Computed values

| Crystal | Symmetry | Case | Theory | Remark | Surface energy σ [J m⁻²] |
|---|---|---|---|---|---|
| SrHgSn | P6_3mc, no. 186 | (0001) facet | r2SCAN | - | 0.71 |
| Ta12B2N5 | Cm, no. 8 | (110) facet | r2SCAN | - | 3.05 |
| NaSrP | P-62m, no. 189 | (11-22) facet | r2SCAN | perhaps lowered by a distortion | 0.77 |
| Sr2RuO5 | Pnma, no. 62 | (001) facet | r2SCAN | - | 0.57 |
| YSbSe | P4/nmm, no. 129 | (110) facet | r²SCAN+D4 | - | 0.68 |
| ferrous oxide | P4_2/mmc, no. 131 | (201) facet | r2SCAN | - | 0.59 |
| NaGeRuO5 | C2/c, no. 15 | (110) facet | r2SCAN | - | 0.91 |
| cobalt bromide | Pna2_1, no. 33 | (110) facet | r²SCAN+rVV10 | - | 0.37 |
| Lu2TiTa2Ru10Sn5 | I4/mmm, no. 139 | (101) facet | r2SCAN | - | 2.18 |
| aluminium phosphate | P2_1, no. 4 | (10-1) facet | r2SCAN | - | 0.70 |
| ε-niobium mononitride | - | (10-10) facet | r2SCAN | - | 1.40 |
| MnGa | Pmma, no. 51 | (111) facet | r2SCAN | - | 1.07 |
| AgScO2 | R-3m | (10-17) surface | r2SCAN | perhaps lowered by a distortion | 1.03 |
| Zn3TeSe2 | I-4m2 | (116) surface | r²SCAN+rVV10 | - | 0.48 |
| NbV2Ga | P42/mmc | (111) surface | r2SCAN | - | 2.19 |
| Sc5Si2Bi2 | Cmce, no. 64 | (100) facet | r²SCAN+rVV10 | - | 0.77 |
| Cu2GaAl3P2Se4 | C2, no. 5 | (010) facet | r²SCAN+rVV10 | - | 0.49 |
| BeB10C4 | C2 | (100) surface | r2SCAN | - | 2.49 |
| Mn7W2N9 | C2 | (001) surface | r2SCAN | - | 1.72 |
| CdBr2Cl3 | P-1 | (01-1) surface | r²SCAN+rVV10 | - | 0.21 |
| Nb12Mn3Sn | Fm-3, no. 202 | (100) facet | r2SCAN | - | 2.37 |
| I-copper tungsten sulfide | - | (001) facet | r²SCAN+D4 | - | 0.15 |
| MnCo2Al4 | R-3m, no. 166 | (11-20) facet | r2SCAN | - | 1.95 |
| HBO2 | P212121 | (103) surface | r2SCAN | - | 0.40 |
| NaScTe2 | P-3m1, no. 164 | (01-13) facet | r²SCAN+rVV10 | - | 0.52 |
| Sc6Ni8Ir8Si7 | Fm-3m, no. 225 | (111) facet, spin-restricted | r2SCAN | - | 1.92 |
| Pd5Se | C2/m, no. 12 | (10-1) facet | r2SCAN | - | 0.98 |
| Mn3Ir | P6_3/mmc, no. 194 | (10-13) facet | r2SCAN | - | 1.93 |
| Ta2ReOs3Al2 | Pn-3m, no. 224 | (321) facet | r2SCAN | - | 3.35 |
| Pt3Ge2 | Pnma, no. 62 | (211) facet | r2SCAN | - | 0.89 |
| Mn5Co2Al | P4/nmm, no. 129 | (100) facet | r2SCAN | - | 2.04 |
| K12Ga5Ge7H41 | Pm, no. 6 | (100) facet | r2SCAN | - | 0.20 |